Computed values

With rev-vdW-DF2, we obtain for the reaction Ir(MeCp)(cod)(g) → Ir(s) + 37/4 C(s) + 19/4 CH4(g) (cod: 1,5-cyclooctadiene) (remark: this method missed its lab check, putting depositions too far uphill) a ΔE_rxn (electronic) of -5.68 eV, a reaction free energy at 200 °C with each gas at 1 bar of -8.34 eV, a reaction free energy at 300 °C with each gas at 1 bar of -8.84 eV and a reaction free energy at 400 °C with each gas at 1 bar of -9.31 eV.